Calculated properties

According to r2SCAN, CsNa3TiO4 in P-1, triclinic has a C11 of 73.1 GPa, a C12 of 33.3 GPa, a C13 of 34.0 GPa, a C22 of 78.2 GPa, a C23 of 34.9 GPa and a C33 of 85.5 GPa. According to r2SCAN, La3RuZn in P-1, triclinic has a C24 of 3.1 GPa, a C25 of 3.0 GPa, a C26 of 9.4 GPa, a C34 of 1.5 GPa, a C35 of 2.3 GPa and a C36 of 4.1 GPa. According to r2SCAN+U, VAsO2 in C2/m, monoclinic has a C46 of -8.4 GPa. According to r2SCAN, SrRuPdSn2 in P4/nmm, tetragonal has a C11 of 134 GPa, a C12 of 55.6 GPa, a C13 of 72.7 GPa, a C33 of 113 GPa, a C44 of 26.3 GPa and a C66 of 37.0 GPa.